DFT results

At the rev-vdW-DF2//r2SCAN+rVV10 level, the ligand transfer F* + Hhfac → hfac* + HF, which hands hfac to a top Ga atom (originally bonded to 5 F) on 5-fold site on the GaF<sub>3</sub>(01-12) surface (surface area of 2.01 nm² per cell) (remark: r2SCAN+rVV10 missed its lab check on barriers; a lower path may exist) shows an activation barrier (from the adsorbed state) of 1.66 eV, a transition-state energy (relative to the separated reactants) of 0.37 eV and a reverse barrier (from the adsorbed products) of 1.11 eV.
At the RPBE//r2SCAN+rVV10 level, the etch step (*O)2Si(CH3)2 + H2O(g) → (*O)2Si(CH3)(OH) + CH4(g) (H2O replacing CH3) on a-SiO<sub>2</sub> with 4.1 Si-CH<sub>3</sub> groups/nm² (Si site, starting coordination 2 O (1.64, 1.65 Å) + 2 C (1.84, 1.85 Å), rupture of the 1.85 Å bond, lateral cell area 1.45 nm²) (remark: r2SCAN+rVV10 missed its lab check on barriers; may include the release of crowding strain; one patch of a glass that a learned potential made; one site of one small amorphous model) shows an activation barrier (from the adsorbed state) of 2.30 eV.
According to rev-vdW-DF2//r2SCAN+rVV10, the reaction AlCH3(g) + H* → AlH(CH3)* (insertion in a surface bond) at a surface Si atom on 4H-SiC(11-20):H surface (in-plane supercell area of 1.07 nm²) (remark: not checked against measurements) has an activation barrier (from the adsorbed state) of 1.03 eV, a transition-state energy (relative to the separated reactants) of 0.60 eV, a reverse barrier of 1.72 eV and an overall barrier (largest rise from any state to a later one) of 1.03 eV.
At the rev-vdW-DF2//r2SCAN+rVV10 level, the reaction GeH4(g) + H* → GeH3* + H2(g) (exchange with a surface group; the molecule's Ge atom gives one of its own H atoms to the leaving group, and takes the surface's) at a surface Ge atom on hydrogen-passivated germanium (111) surface (A = 1.25 nm² per surface cell) (remark: not checked against measurements) shows an activation barrier (from the adsorbed state) of 1.94 eV, a transition-state energy (relative to the separated reactants) of 1.81 eV, a reverse barrier (from the adsorbed products) of 2.32 eV and an overall barrier (largest rise from any state to a later one, desorption included) of 1.94 eV.
According to rev-vdW-DF2//r2SCAN+rVV10, the etch step *Al + *OH + HCl(g) + H2O(g) → *Al-Cl + H2O(g) + H2O(g) (HCl turning OH into H2O, with H2O as the proton's relay) on AlN(0001) with OH and H<sub>2</sub>O coadsorbed on first-layer Al at fractional coverages of 0.75 and 0.25, respectively (simulation cell of 1.00 nm²) (remark: not checked against measurements; a higher saddle may lie on the way; a lower path may exist; other bonds change too; the polar slab has an unscreened field; the saddle covers only a later part of the step; the surface is metastable, as it has a lower form) has an activation barrier (from the start of the path) of 0.60 eV and a transition-state energy (relative to the separated reactants) of -0.80 eV.
At the r2SCAN+rVV10 level, the etch step (*N)2(*NH)Zr(NH2) + HF(g) + H2O(g) → (*N)2(*NH)ZrF + H2O(g) + NH3(g) (HF replacing NH2, with H2O as the proton's relay; Zr in place of the reacting Si atom; the site also has a dative bond to *NH) on β-Si3N4(0001) with 6.0 NH2 and 6.0 NH per nm² (1.50 nm² cell) (remark: this method missed its lab check on barriers; a barrierless path may exist; a higher saddle may lie on the way; the saddle covers only a later part of the step; the saddle may be that of another motion) shows an activation barrier (from an intermediate) of 0.34 eV, a transition-state energy (relative to the separated reactants) of -2.28 eV and an overall barrier (largest rise from any state to a later one, desorption included) of 1.21 eV.
At the HSE06-D3(BJ)//r2SCAN+rVV10 level, the ligand transfer O* + CF4 → O-CF3* + F*, which hands F to a top Mg atom (originally bonded to 5 O) on clean MgO(100) (surface area of 1.41 nm² per cell) (remark: not checked against measurements) shows an activation barrier (from the adsorbed state) of 2.61 eV, a transition-state energy (relative to the separated reactants) of 2.38 eV, a reverse barrier of 2.90 eV and an overall barrier (largest rise from any state to a later one) of 2.61 eV.
At the RPBE//r2SCAN+rVV10 level, the etch step CH2F2(g) → CH2F (on 1 O) + F (on 2 Ga), with the surface's O-Ga formed (CH2F2 breaking its C-F bond) on unpassivated β-Ga<sub>2</sub>O<sub>3</sub> (010) surface (simulation cell of 1.37 nm²) (remark: not checked against measurements; the surface is metastable, as it has a lower form) shows an activation barrier (from the adsorbed state) of 1.17 eV, a transition-state energy (relative to the separated reactants) of 1.18 eV and a reverse barrier of 2.58 eV.
At the rev-vdW-DF2//r2SCAN+rVV10 level, the ligand transfer F* + SiH2Cl2 → Cl* + SiH2FCl, which hands Cl to a top Zn atom (originally bonded to 4 F and 1 O) on fluorinated wurtzite ZnO(10-10), with 11.9 F per nm² (1.34 nm² cell) (remark: r2SCAN+rVV10 missed its lab check on barriers; the surface is metastable, as it has a lower form) shows an activation barrier (from the adsorbed state) of 0.49 eV, a transition-state energy (relative to the separated reactants) of 0.10 eV, a reverse barrier (from the adsorbed products) of 1.45 eV and an overall barrier (largest rise from any state to a later one, desorption included) of 0.49 eV.
According to rev-vdW-DF2//r2SCAN+rVV10, the etch step (*Si)2(*SiH)SiF + HF(g) + H2O(g) → (*Si)2SiF2 + *SiH2 + H2O(g) (HF breaking the Si-Si dimer bond, with H2O as the proton's relay; doped with As; As in place of a subsurface Si, two bonds from the site) on silicon (100) surface in the 2×1 reconstruction with one hydrogen atom at each end of every dimer (simulation cell of 1.18 nm²) (remark: r2SCAN+rVV10 missed its lab check on barriers; a higher saddle may lie on the way; a state is metallic, and so sensitive to the k-mesh; for very heavy doping, and the dopant's effect is uncertain by about 0.1 eV; the saddle covers only part of the step) has an activation barrier (from the adsorbed state) of 1.18 eV.
At the r2SCAN+rVV10 level, the etch step F(g) → F (on its neighbour Ge), with none of the surface's bonds parted, though Ge-Ge is stretched to 3.0 Å (the first reaction of F• near the Si-Ge back bond of (*Ge)2(*GeF)SiF) on Si<sub>0.5</sub>Ge<sub>0.5</sub>(100)(2×1) with one F per dimer atom (near the site: one Ge atom starts bonded to Si at 2.38, Ge at 2.44, Ge at 2.45, Ge at 2.45 Å, 1.22 nm² cell) (remark: this method missed its lab check on barriers; another bond may react more easily; no saddle was found; one random arrangement of the alloy; semilocal DFT tends to lower or remove radicals' barriers) shows an activation barrier (from the start of the path) of 0.00 eV.
According to r2SCAN+rVV10, the ligand transfer O* + Hhfac → O-H* + hfac*, which hands hfac to a top Y atom (originally bonded to 5 O) on clean Y<sub>2</sub>O<sub>3</sub>(111) slab with the bixbyite structure (surface area of 1.94 nm² per cell) (remark: not checked against measurements; no saddle was found) has an activation barrier (from the start of the path) of 0.00 eV.
At the RPBE//r2SCAN+rVV10 level, the reaction SiH4(g) + Cl* → SiH3* + HCl(g) (exchange with a surface group; the two bonds swap partners) at a surface Sn atom next to Ge on Cl-terminated Ge(001)-(2×1) (A = 2.56 nm² per surface cell) (remark: not checked against measurements) shows an activation barrier (from the adsorbed state) of 1.87 eV, a transition-state energy (relative to the separated reactants) of 2.19 eV, a reverse barrier (from the adsorbed products) of 1.30 eV and an overall barrier (largest rise from any state to a later one, desorption included) of 2.19 eV.
According to HSE06-D3(BJ)//r2SCAN+rVV10, the etch step *In + *OH + HF(g) → *In-F + H2O(g) (HF turning OH into H2O; once the site has reacted with 1 HF) on bare bixbyite In2O3(111) (1.78 nm² cell) (remark: not checked against measurements; the barrier may be largely the molecule's release from another site) has an activation barrier (from the adsorbed state) of 1.25 eV, a transition-state energy (relative to the separated reactants) of 0.07 eV and a reverse barrier (from the adsorbed products) of 0.58 eV.
According to rev-vdW-DF2 on r2SCAN+rVV10 geometries, the reaction Si-O + HCl → Si-Cl + H-O of one molecule with one Si-O bond in HfSiO<sub>4</sub> in non-crystalline form (arithmetic mean across 2 typical bonds) (remark: barely checked against measurements; a learned potential made the glass; probably about 0.2 eV too low, to judge by coupled cluster on molecules; the search is unsure in glasses with a metal; many such bonds gave no path; the molecule may have easier ways to react; at some sites the attacked bond doesn't fully break; at some sites it includes the molecule's move from another atom, where it may react more easily) has an activation barrier (from the molecule's lowest state beside the bond) of 1.21 eV.
According to HSE06-D3(BJ)//r2SCAN+rVV10, the reaction O-H* + SiH4 → O-SiH3* + H2 (first ligand exchange) on (-111) surface of monoclinic HfO<sub>2</sub>, hydroxylated with 2.3 terminal and 2.3 bridging OH per nm² (in-plane supercell area of 1.31 nm²) (remark: r2SCAN+rVV10 missed its lab check on barriers; the saddle may be that of another motion) has an activation barrier (largest rise from a minimum to a saddle) of 0.53 eV, a transition-state energy (relative to the separated reactants) of -0.12 eV, a reverse barrier (largest rise from a minimum to a saddle) of 1.06 eV and an overall barrier (largest rise from any state to a later one, desorption included) of 0.53 eV.
At the r2SCAN+rVV10 level, the reaction CoCp(CO)2 → Co(C5H5)(CO)* + CO* (dissociative adsorption) on adsorbate-free Pd(111) (A = 1.05 nm² per surface cell) (remark: this method missed its lab check on barriers; r2SCAN+rVV10's magnetism here may be an artefact) shows an activation barrier (from the adsorbed state) of 0.29 eV, a transition-state energy (relative to the separated reactants) of -2.58 eV and a reverse barrier of 0.78 eV.
According to ωB97M-V//r2SCAN+rVV10, the ligand transfer F* + In(CH3)3 → CH3* + InF(CH3)2, which hands CH3 to a top Al atom (originally bonded to 4 F and 2 O) on amorphous AlOF (a-AlOF) (surface area of 1.39 nm² per cell) (remark: r2SCAN+rVV10 missed its lab check on barriers; a lower path may exist; no saddle was found; one site of one small amorphous model; the barrier may be largely the molecule's release from another site; the starting site has a lower form) has an activation barrier (from the adsorbed state) of 2.42 eV.
According to r2SCAN on r2SCAN+rVV10 geometries, the reaction La-O + H2O → La-OH + H-O of one molecule with one La-O bond in La<sub>2</sub>Hf<sub>2</sub>O<sub>7</sub> in non-crystalline form (reaction at the bond whose TS lies lowest of those examined) (remark: barely checked against measurements; a learned potential made the glass; probably about 0.2 eV too low, to judge by coupled cluster on molecules; the search is unsure in glasses with a metal; the attacked bond doesn't fully break) has an activation barrier (from the molecule's lowest state beside the bond) of 0.08 eV.
According to HSE06-D3(BJ)//r2SCAN+rVV10, the reaction NH3(g) + CH3* → NH2* + CH4(g) (exchange with a surface group; the molecule's H atom bonds to the surface group's C atom, and the rest of the molecule stays on the surface) at a surface B atom next to N on otherwise clean GaN(10-10) surface (adjacent N-H group, surface supercell of 1.32 nm²) (remark: not checked against measurements) has an activation barrier (from the adsorbed state) of 2.01 eV, a transition-state energy (relative to the separated reactants) of 0.35 eV and a reverse barrier (from the adsorbed products) of 1.29 eV.
According to rev-vdW-DF2//r2SCAN+rVV10, the reaction Ga(CH3)2* → GaCH3* + CH3* (decomposition of an adsorbed fragment; the group's CH3 moves to a surface In atom that is three or more bonds from its site, and its Ga atom bonds to a surface N atom that is two bonds from its site) at two bonded surface atoms (In-H and N-Ga(CH3)2) on otherwise clean InN(10-10) (1.61 nm² cell) (remark: r2SCAN+rVV10 missed its lab check on barriers) has an activation barrier of 0.46 eV and a reverse barrier of 0.54 eV.
According to rev-vdW-DF2//r2SCAN+rVV10, the reaction H2O → OH* + H* (dissociative adsorption) on adsorbate-free Ti(0001) (A = 1.19 nm² per surface cell) (remark: r2SCAN+rVV10 missed its lab check on barriers; its electronic state is in doubt; r2SCAN+rVV10's magnetism here may be an artefact) has an activation barrier (from the adsorbed state) of 0.09 eV, a transition-state energy (relative to the separated reactants) of -0.73 eV and a reverse barrier of 2.71 eV.
At the RPBE//r2SCAN+rVV10 level, the reaction (O)2Zr(NEtMe)2* + H2O → (O)2Zr(NEtMe)(OH)* + HNEtMe (co-reactant's ligand exchange; following O-H* + Zr(NEtMe)4 → O-Zr(NEtMe)3* + HNEtMe and then O-H* + O-Zr(NEtMe)3* → (O)2Zr(NEtMe)2* + HNEtMe; the grafted Zr is bonded to four O of the surface) on hydroxylated ZrO<sub>2</sub> (monoclinic) (-111), 4.5 bridging OH/nm^2 (A = 1.33 nm² per surface cell) (remark: r2SCAN+rVV10 missed its lab check on barriers; the reference surface relaxed to a lower form) shows an activation barrier (largest rise from a minimum to a saddle) of 0.35 eV.
According to r2SCAN+rVV10, the reaction Me* → CH2* + H* (ligand's decomposition on a metal; following CH4 → Me* + H) on adsorbate-free Ta(110) (A = 1.23 nm² per surface cell) has an activation barrier of 0.30 eV and a reverse barrier of 1.08 eV.
According to rev-vdW-DF2//r2SCAN+rVV10, the reaction O-H* + In(acac)3 → O-In(acac)2* + Hacac (first ligand exchange) on (0001) surface of α-Al<sub>2</sub>O<sub>3</sub>, hydroxylated with 15.3 bridging OH per nm² (in-plane supercell area of 1.37 nm²) (remark: r2SCAN+rVV10 missed its lab check on barriers; a higher saddle may lie on the way; crowded by its periodic images) has an activation barrier (from the adsorbed state) of 1.27 eV, a transition-state energy (relative to the separated reactants) of -0.45 eV and a reverse barrier (from the adsorbed products) of 0.31 eV.
At the r2SCAN+rVV10 level, the reaction SbH3(g) → SbH2* + H* (dissociative adsorption; SbH2 goes to the In atom and H to the P atom) at two bonded surface atoms (bare In and bare P) on pristine (110) facet of InP (in-plane supercell area of 1.47 nm²) (remark: this method missed its lab check on barriers) shows an activation barrier (from the adsorbed state) of 0.97 eV, a transition-state energy (relative to the separated reactants) of 0.30 eV and a reverse barrier of 1.51 eV.
At the r2SCAN on r2SCAN+rVV10 geometries level, the reaction Si-N + HCl → Si-Cl + H-N of one molecule with one Si-N bond in Hf<sub>2</sub>Si<sub>2</sub>O<sub>5</sub>N<sub>2</sub> in non-crystalline form (reaction at the bond whose TS lies lowest of those examined) (remark: barely checked against measurements; a learned potential made the glass; probably about 0.2 eV too low, to judge by coupled cluster on molecules; the search is unsure in glasses with a metal; the molecule may have easier ways to react; the attacked bond doesn't fully break; includes the molecule's move from another atom, where it may react more easily) shows an activation barrier (from the molecule's lowest state beside the bond) of 0.55 eV.
At the rev-vdW-DF2//r2SCAN+rVV10 level, the reaction ZrCp(NMe2)3 → Zr(C5H5)(NMe2)2* + NMe2* (dissociative adsorption) on clean TiN(100) (A = 1.16 nm² per surface cell) (remark: r2SCAN+rVV10 missed its lab check on barriers; a structure isn't fully relaxed; crowded by its periodic images; its electronic state is in doubt) shows an activation barrier (from the adsorbed state) of 0.81 eV, a transition-state energy (relative to the separated reactants) of -1.13 eV, a reverse barrier of 1.25 eV and an overall barrier (largest rise from any state to a later one) of 0.81 eV.
According to r2SCAN on r2SCAN+rVV10 geometries, the reaction P=O + HCl → P(Cl)-OH of one molecule with one P=O bond in amorphous phosphosilicate with a 1:8 phosphorus-to-silicon atom ratio (represented by Si<sub>32</sub>P<sub>4</sub>O<sub>74</sub>) (reaction at the bond whose TS lies lowest of those examined) (remark: barely checked against measurements; the glass is a bond-switching model; probably about 0.2 eV too low, to judge by coupled cluster on molecules) has an activation barrier (from the molecule's lowest state beside the bond) of 1.13 eV.
According to rev-vdW-DF2 on r2SCAN+rVV10 geometries, the reaction Mg-O + NH3 → Mg-NH2 + H-O of one molecule with one Mg-O bond in CaMgSi<sub>2</sub>O<sub>6</sub> in non-crystalline form (one representative 1.96 Å Mg–O bond, attacked Mg bonded to 4 O, leaving O bonded to 1 Si, 1 Mg and 1 Ca at 104° and 127° to the bond) (remark: barely checked against measurements; a learned potential made the glass; other bonds change too; probably about 0.2 eV too low, to judge by coupled cluster on molecules; the search is unsure in glasses with a metal; includes the molecule's move from another atom, where it may react more easily; the attacked bond doesn't fully break) has an activation barrier (from the molecule's lowest state beside the bond) of 1.66 eV.
At the RPBE//r2SCAN+rVV10 level, the reaction WF5* → WF4* + F* (further dissociation; following WF6 → WF5* + F*; the grafted W is bonded to five Co of the surface) on adsorbate-free Co(0001) (A = 0.84 nm² per surface cell) (remark: not checked against measurements) shows an activation barrier of -0.02 eV and a reverse barrier of 0.41 eV.
According to rev-vdW-DF2//r2SCAN+rVV10, the etch step *Ga + *AsH + HCl(g) + H2O(g) → *Ga-Cl + *AsH-H + H2O(g) (HCl splitting its H-Cl bond over Ga and AsH, with H2O as the proton's relay) on GaAs(100)(2×2) whose outermost As dimers each bear a single H (surface area of 1.28 nm² per cell) (remark: not checked against measurements) has an activation barrier (from the adsorbed state) of 0.77 eV, a transition-state energy (relative to the separated reactants) of 0.10 eV and a reverse barrier (from the adsorbed products) of 1.10 eV.